{"compound": "Nb3TiC4", "space_group": "Pm-3m, no. 221", "method": "PBEsol", "theoretical density [g/cm³]": 7.222, "⟨d_NN⟩ [Å]": 2.208, "a-axis lattice constant [Å]": 4.416, "mean bond length at the Ti site for 6-fold coordination [Å]": 2.208, "mean bond length at the Nb site for 6-fold coordination [Å]": 2.208}
{"compound": "AlIn2GaAs2Sb2", "space_group": "Pmm2", "method": "PBEsol", "theoretical density [g/cm³]": 5.246, "⟨d_NN⟩ [Å]": 2.580, "a-axis lattice constant [Å]": 4.292, "b lattice parameter [Å]": 8.680, "unit cell dimension c [Å]": 6.114, "mean bond length at the In site for 4-fold coordination [Å]": 2.713}
{"compound": "Cs2Zn2Cl3Br3", "space_group": "P-6m2", "method": "PBE", "theoretical density [g/cm³]": 3.880, "⟨d_NN⟩ [Å]": 2.805, "a-axis lattice constant [Å]": 7.608, "unit cell dimension c [Å]": 6.341, "mean bond length at the Zn site for 6-fold coordination [Å]": 2.573}
{"compound": "Sn2Ge4Te3Se3", "space_group": "Cm", "method": "PBEsol", "theoretical density [g/cm³]": 6.124, "⟨d_NN⟩ [Å]": 2.726, "a-axis lattice constant [Å]": 7.122, "b lattice parameter [Å]": 12.56, "unit cell dimension c [Å]": 7.396, "∠(a, c) of the conventional cell [degrees]": 109.8}
{"compound": "ZnMg3Ge2Si2N8", "space_group": "P1, no. 1", "method": "r2SCAN", "theoretical density [g/cm³]": 4.242, "⟨d_NN⟩ [Å]": 1.847, "a-axis lattice constant [Å]": 5.077, "b lattice parameter [Å]": 5.369, "unit cell dimension c [Å]": 6.489, "mean bond length at the Zn site for 4-fold coordination [Å]": 2.052}
{"compound": "Cs3P2Br4Cl5", "space_group": "P1, no. 1", "method": "r2SCAN", "theoretical density [g/cm³]": 3.516, "⟨d_NN⟩ [Å]": 2.635, "a-axis lattice constant [Å]": 7.522, "b lattice parameter [Å]": 7.563, "unit cell dimension c [Å]": 9.151, "mean Cl NN distance [Å]": 2.326}
{"compound": "HfZrBr5Cl", "space_group": "Cm, no. 8", "method": "rev-vdW-DF2", "theoretical density [g/cm³]": 4.968, "⟨d_NN⟩ [Å]": 2.618, "a-axis lattice constant [Å]": 6.613, "b lattice parameter [Å]": 11.65, "unit cell dimension c [Å]": 6.116, "∠(a, c) of the conventional cell [degrees]": 90.31}
{"compound": "Sc3GaYN5", "space_group": "Cm, no. 8", "method": "PBEsol", "theoretical density [g/cm³]": 5.194, "⟨d_NN⟩ [Å]": 2.158, "mean bond length at the Y site for 6-fold coordination [Å]": 2.327, "mean bond length at the Ga site for 6-fold coordination [Å]": 2.262}
{"compound": "AlIn3Sc2N6", "space_group": "P2/m, no. 10", "method": "r2SCAN", "theoretical density [g/cm³]": 6.496, "⟨d_NN⟩ [Å]": 2.211, "a-axis lattice constant [Å]": 5.548, "b lattice parameter [Å]": 3.207, "unit cell dimension c [Å]": 7.835, "∠(a, c) of the conventional cell [degrees]": 90.16}
{"compound": "Cd4Te3S", "space_group": "P-43m, no. 215", "method": "PBE", "theoretical density [g/cm³]": 5.359, "⟨d_NN⟩ [Å]": 2.711, "a-axis lattice constant [Å]": 6.446, "mean bond length at the Te site for 4-fold coordination [Å]": 2.850, "mean bond length at the S site for 4-fold coordination [Å]": 2.627}
{"compound": "Ag2As2S3Se3", "space_group": "Cm, no. 8", "method": "PBE", "theoretical density [g/cm³]": 4.399, "⟨d_NN⟩ [Å]": 2.395, "a-axis lattice constant [Å]": 10.27, "b lattice parameter [Å]": 8.050, "unit cell dimension c [Å]": 7.611, "∠(a, c) of the conventional cell [degrees]": 123.0}
{"compound": "InGa2AlSb4", "space_group": "Cm", "method": "PBE", "theoretical density [g/cm³]": 5.048, "⟨d_NN⟩ [Å]": 2.707, "a-axis lattice constant [Å]": 14.82, "b lattice parameter [Å]": 4.469, "unit cell dimension c [Å]": 7.751, "∠(a, c) of the conventional cell [degrees]": 99.99}